[r2SCAN] Y4GeS3 (space group R-3m): volume = 22.4 Å^3/atom
[r2SCAN] Ti3InC2 (space group P63/mmc): volume = 13.4 Å^3/atom
[r2SCAN] As2Se5 (space group Fdd2): volume = 33.3 Å^3/atom
[r2SCAN] Y2AgZn16 (space group R3m): volume = 15.6 Å^3/atom